## Mo$_{7}$WHf$_{8}$Li$_{16}$O$_{48}$ (No. 146)
r²SCAN+U results
ΔE$_{f}$: -2.67 eV/atom